First-principles data

compound & symmetry & system & functional & mean density of states in a window of roughly ±0.2 eV centred on EF [states/eV per atom] & Drude plasma energy ħω_p averaged over directions [eV] & in-plane Drude plasma frequency [eV] & intraband plasma frequency ωp (E ∥ c) [eV] & direction-averaged resistivity scaling figure of merit (ρ0λ) [10⁻¹⁶ Ω m²] & ρ0λ within the basal plane [10⁻¹⁶ Ω m²] \\
\hline
RuCu2Al & No. 164 & on the lattice of AgCu2Al & GGA-PBEsol & 0.900 & 5.314 & 5.677 & 4.503 & 8.088 & 7.224 \\